DFT results

crystal; symmetry; system; method; remark; result
C3 Hf1 Nb1 Ta1; P-3m1, no. 164; -; DFT-PBE; -; density of states within about 0.4 eV of the Fermi level 0.275 states/eV per atom
Co2 S6 Ta9; P-62m, no. 189; -; DFT-PBE; -; density of states within about 0.4 eV of the Fermi level 0.515 states/eV per atom
H4 Ti1 V2; I41/a, no. 88; -; DFT-PBE; -; density of states within about 0.4 eV of the Fermi level 0.546 states/eV per atom
C15 ZrV2; -; -; DFT-r2SCAN; -; density of states within about 0.4 eV of the Fermi level 1.967 states/eV per atom
O6 Ru1 Sr2 Ti1; P4/mmm, no. 123; O-site N (N_O) (next to 2 Ru), 1 in 24; TPSS; doubtful: the average over energy may be far from the value at the Fermi level itself, and can even change the other way; density of states within about 0.4 eV of the Fermi level 0.294 states/eV per atom
Se1 Sn1 Te1; -; Se-site As (As_Se) in a sheet, 25% As; DFT-r2SCAN; -; density of states within about 0.4 eV of the Fermi level 0.327 states/eV per atom
Mo1 Te4 V1; P-6m2, no. 187; Te-site Sb (Sb_Te) (next to 3 Mo), 25% Sb; LDA (VWN); -; "density of states within about 0.4 eV of the Fermi level 0.783 states/eV per atom; spin polarisation near the Fermi level -6.95 %; net spin moment of the cell 0.559 μB; largest spin moment on one atom 0.606 μB"
B2 NiAl; Pm-3m; Ga substituting for Al, 12.5% Ga; DFT (LDA); -; density of states within about 0.4 eV of the Fermi level 0.440 states/eV per atom
Bi4 La3 Pt3; I-43d, no. 220; neutral Pt vacancy (V_Pt), 40-atom cell; DFT-PBEsol; -; density of states within about 0.4 eV of the Fermi level 0.773 states/eV per atom
C3 Si5; P3m1, no. 156; -; TPSS; -; density of states within about 0.4 eV of the Fermi level 0.172 states/eV per atom
Si1 Ti1; Cmmm, no. 65; under +0.8% of biaxial strain in the (010) plane; optB88-vdW; -; density of states within about 0.4 eV of the Fermi level 0.596 states/eV per atom
Hf4CN3; I4/mmm; neutral C interstitial, 32-atom cell; DFT-PBEsol; -; density of states within about 0.4 eV of the Fermi level 0.223 states/eV per atom
Si4 Ti1 V1; P2/c, no. 13; -; DFT-PBE; -; density of states within about 0.4 eV of the Fermi level 0.388 states/eV per atom
Cd1 Hg3 Te4; Pm-3m, no. 221; -; DFT-PBE; -; density of states within about 0.4 eV of the Fermi level 0.454 states/eV per atom
Mo2 Se1 Te7 W2; Pm, no. 6; neutral Mo vacancy (V_Mo) (next to 6 Te and 2 W), 24-atom cell; rev-vdW-DF2; -; density of states within about 0.4 eV of the Fermi level 0.448 states/eV per atom
Mg1 Re1 Ta1 Zn1; F-43m, no. 216; Re-site vanadium, 1 in 8; DFT-PBEsol; -; "density of states within about 0.4 eV of the Fermi level 0.623 states/eV per atom; spin polarisation near the Fermi level -6.36 %; net spin moment of the cell 1.576 μB; largest spin moment on one atom 1.306 μB"